[DD-r2SCAN] bixbyite In2O3 in Ia-3, Mo on In's site next to N on O's site, in its lowest form at each charge (remark: not checked against measurements): relaxation volume (charge +1, Fermi level at the valence band top) = -3.3 Å³, relaxation volume (charge +1, Fermi level at the conduction band bottom) = 2.4 Å³
[r2SCAN] cubic diamond (carbon), N_C-Al_C pair, lowest-energy configuration for each charge state: relaxation volume (charge 0) = 9.5 Å³, slope of the formation energy with tensile biaxial strain in the (001) plane (charge 0) = -478 meV/%, slope of the formation energy with tensile strain under uniaxial stress along [110] (charge 0, minimum over orientations) = -246 meV/%, slope of the formation energy with tensile strain under uniaxial stress along [110] (charge 0, maximum over orientations) = -225 meV/%
[RPBE] Fe in Im-3m, Cl migration by the interstitial mechanism, ferromagnetic, at the highest saddle for diffusion in three dimensions, Cl next to 6 Fe (remark: rough, from a coarse k-mesh): relaxation volume = 25.1 Å³
[r2SCAN] α-quartz silica, H_i-Hf_Si pair, lowest-energy configuration for each charge state (remark: not checked against measurements): relaxation volume (charge +1, Fermi level at the valence band top) = 17.5 Å³, relaxation volume (charge +1, Fermi level at the conduction band bottom) = 32.4 Å³, slope of the formation energy with tensile biaxial strain in the (001) plane (charge +1, Fermi level at the valence band top) = -67 meV/%, slope of the formation energy with tensile strain under uniaxial stress along [100] (charge +1, Fermi level at the valence band top, minimum over orientations) = -75 meV/%, slope of the formation energy with tensile strain under uniaxial stress along [100] (charge +1, Fermi level at the valence band top, maximum over orientations) = 28 meV/%
[DD-r2SCAN] hexagonal gallium nitride, Vac_Ga-Mn_Ga pair, lowest-energy configuration for each charge state (remark: the spin is unsure; not checked against measurements): relaxation volume (charge +1, Fermi level at the valence band top) = 1.4 Å³, relaxation volume (charge +1, Fermi level at the conduction band bottom) = 7.4 Å³, slope of the formation energy with tensile biaxial strain in the (001) plane (charge +1, Fermi level at the valence band top) = -74 meV/%, slope of the formation energy with tensile strain under uniaxial stress along [100] (charge +1, Fermi level at the valence band top, minimum over orientations) = -45 meV/%, slope of the formation energy with tensile strain under uniaxial stress along [100] (charge +1, Fermi level at the valence band top, maximum over orientations) = -1 meV/%
[r2SCAN] CuAu-I ordered In0.5Ga0.5As in P-4m2, #115, Vac_Ga-S_As pair, ordered phase of the alloy, minimum-energy defect configuration at each q (remark: not checked against measurements): relaxation volume (charge -1, Fermi level at the valence band top) = -15.6 Å³, relaxation volume (charge -1, Fermi level at the conduction band bottom) = -31.0 Å³, slope of the formation energy with tensile biaxial strain in the (001) plane (charge -1, Fermi level at the valence band top) = 50 meV/%, slope of the formation energy with tensile strain under uniaxial stress along [100] of the tetragonal cell (charge -1, Fermi level at the valence band top, minimum over orientations) = 22 meV/%, slope of the formation energy with tensile strain under uniaxial stress along [100] of the tetragonal cell (charge -1, Fermi level at the valence band top, maximum over orientations) = 28 meV/%
[r2SCAN] wurtzite aluminum nitride in P6_3mc, #186, Li_Al-Ca_Al pair, lowest-energy configuration for each charge state (remark: the pair may not be bound; not checked against measurements): relaxation volume (charge -3, Fermi level at the valence band top) = 15.9 Å³, relaxation volume (charge -3, Fermi level at the conduction band bottom) = -4.3 Å³, slope of the formation energy with tensile biaxial strain in the (001) plane (charge -3, Fermi level at the valence band top) = -733 meV/%, slope of the formation energy with tensile strain under uniaxial stress along [100] (charge -3, Fermi level at the valence band top, minimum over orientations) = -263 meV/%, slope of the formation energy with tensile strain under uniaxial stress along [100] (charge -3, Fermi level at the valence band top, maximum over orientations) = -261 meV/%
[HSE06] 4H-silicon carbide, pair made of a vanadium dopant on a Si site and a B dopant on a C site, lowest-energy configuration for each charge state (remark: the pair may not be bound; not checked against measurements): relaxation volume (charge -2, Fermi level at the valence band top) = 10.9 Å³, relaxation volume (charge -2, Fermi level at the conduction band bottom) = 10.2 Å³, slope of the formation energy with tensile biaxial strain in the (001) plane (charge -2, Fermi level at the valence band top) = -310 meV/%, slope of the formation energy with tensile strain under uniaxial stress along [100] (charge -2, Fermi level at the valence band top) = -123 meV/%
[r2SCAN] diamond cubic Si in Fd-3m, In on Si's site next to S on Si's site, in its lowest form at each charge: relaxation volume (charge +1, Fermi level at the valence band top) = 10.7 Å³, relaxation volume (charge +1, Fermi level at the conduction band bottom) = 7.9 Å³, slope of the formation energy with tensile biaxial strain in the (001) plane (charge +1, Fermi level at the valence band top) = -82 meV/%, slope of the formation energy with tensile strain under uniaxial stress along [110] (charge +1, Fermi level at the valence band top, minimum over orientations) = -41 meV/%, slope of the formation energy with tensile strain under uniaxial stress along [110] (charge +1, Fermi level at the valence band top, maximum over orientations) = -36 meV/%
[r2SCAN] rutile GeO2 in P42/mnm, Hf on Ge's site next to a vacancy of Ge, in the lowest form on its migration path (remark: a rival form or path lies close; not checked against measurements): relaxation volume (charge -4, Fermi level at the valence band top) = 21.0 Å³, relaxation volume (charge -4, Fermi level at the conduction band bottom) = -12.0 Å³
[r2SCAN] zircon-type ZrSiO4, He_i, ground-state configuration along the migration path (remark: not checked against measurements): relaxation volume (charge 0) = 2.5 Å³
[r2SCAN] dinickel silicide in Pnma, #62, diffusion of interstitial Ar, ground state Ar on a Si site with the Si kicked out, highest saddle point for migration along [010], Ar coordinated by 5 Ni and 3 Si, host Ni displaced from lattice sites (remark: rough, from a coarse k-mesh): relaxation volume = 29.5 Å³
[DD-r2SCAN] cubic gallium arsenide, Sn_Ga-O_As pair, lowest-energy configuration for each charge state (remark: the pair may not be bound): relaxation volume (charge +2, Fermi level at the valence band top) = 0.4 Å³, relaxation volume (charge +2, Fermi level at the conduction band bottom) = 36.7 Å³, slope of the formation energy with tensile biaxial strain in the (001) plane (charge +2, Fermi level at the valence band top, minimum over orientations) = -5 meV/%, slope of the formation energy with tensile biaxial strain in the (001) plane (charge +2, Fermi level at the valence band top, maximum over orientations) = 3 meV/%, slope of the formation energy with tensile strain under uniaxial stress along [110] (charge +2, Fermi level at the valence band top, minimum over orientations) = -37 meV/%, slope of the formation energy with tensile strain under uniaxial stress along [110] (charge +2, Fermi level at the valence band top, maximum over orientations) = 38 meV/%
[r2SCAN] niobium carbide in Fm-3m, #225, diffusion of interstitial O, O on the C site with that atom kicked out in the ground state, at the highest saddle point for 3D diffusion, where O has 4 C and 3 Nb neighbors (remark: rough, from a coarse k-mesh): relaxation volume = 10.1 Å³
[DD-r2SCAN] sphalerite zinc selenide, Pb_Zn, lowest-energy configuration for each charge state (remark: not checked against measurements): relaxation volume (charge +1, Fermi level at the valence band top) = 24.4 Å³, relaxation volume (charge +1, Fermi level at the conduction band bottom) = 35.6 Å³, slope of the formation energy with tensile biaxial strain in the (001) plane (charge +1, Fermi level at the valence band top) = -84 meV/%, slope of the formation energy with tensile strain under uniaxial stress along [110] (charge +1, Fermi level at the valence band top) = -42 meV/%
[r2SCAN] alpha-alumina in R-3c, #167, La_Al-C_Al pair, lowest-energy configuration for each charge state (remark: not checked against measurements): relaxation volume (charge +2, Fermi level at the valence band top) = 19.6 Å³, relaxation volume (charge +2, Fermi level at the conduction band bottom) = 35.5 Å³
[HSE06] monoclinic zirconia in P2_1/c, #14, Sr_Zr-Ge_Zr pair, lowest-energy configuration for each charge state (remark: the pair may not be bound; not checked against measurements): relaxation volume (charge -4, Fermi level at the valence band top) = 22.7 Å³, relaxation volume (charge -4, Fermi level at the conduction band bottom) = 25.0 Å³, slope of the formation energy with tensile biaxial strain in the (001) plane (charge -4, Fermi level at the valence band top) = -548 meV/%, slope of the formation energy with tensile strain under uniaxial stress along [100] (charge -4, Fermi level at the valence band top) = -265 meV/%
[DD-r2SCAN] wurtzite zinc oxide, Ir_Zn, lowest-energy configuration for each charge state (remark: not checked against measurements): relaxation volume (charge +3, Fermi level at the valence band top) = 16.8 Å³, relaxation volume (charge +3, Fermi level at the conduction band bottom) = 24.2 Å³, slope of the formation energy with tensile biaxial strain in the (001) plane (charge +3, Fermi level at the valence band top) = -261 meV/%, slope of the formation energy with tensile strain under uniaxial stress along [100] (charge +3, Fermi level at the valence band top) = -71 meV/%
[HSE06] cubic indium phosphide in F-43m, #216, Vac_In-S_P pair, lowest-energy configuration for each charge state (remark: the spin is unsure): relaxation volume (charge 0) = -5.8 Å³, slope of the formation energy with tensile biaxial strain in the (001) plane (charge 0, minimum over orientations) = 10 meV/%, slope of the formation energy with tensile biaxial strain in the (001) plane (charge 0, maximum over orientations) = 30 meV/%, slope of the formation energy with tensile strain under uniaxial stress along [110] (charge 0, minimum over orientations) = -13 meV/%, slope of the formation energy with tensile strain under uniaxial stress along [110] (charge 0, maximum over orientations) = 29 meV/%
[r2SCAN] purple plague in Fm-3m, #225, O at a vacancy of Au near Au on Al's site: relaxation volume (192-site supercell) = -4.5 Å³, distance from the defect atom to the nearest Al atom = 1.81 Å, Bader charge of the O defect atom = -1.82 e
[r2SCAN] bcc tantalum, Vac_Ta-Zn_Ta pair, ground-state configuration along the migration path (remark: a rival form or path lies close; the same calculation in PBEsol missed its lab check): relaxation volume = -12.2 Å³
[PBEsol] cobalt in Fm-3m, #225, Y_Co (remark: the same calculation in RPBE missed its lab check): relaxation volume = 12.4 Å³, slope of the formation energy with tensile biaxial strain in the (111) plane = -269 meV/%, slope of the formation energy with tensile strain under uniaxial stress along [100] = -50 meV/%
[HSE06] sinoite (disilicon dinitride oxide), Be_i, ground-state configuration along the migration path (remark: a rival form or path lies close; not checked against measurements): relaxation volume (charge +2, Fermi level at the valence band top) = -3.0 Å³, relaxation volume (charge +2, Fermi level at the conduction band bottom) = 15.5 Å³
[r2SCAN] osmium in P6_3/mmc, #194, osmium vacancy at the (0001) I2 stacking fault: relaxation volume (far from the fault) = -4.0 Å³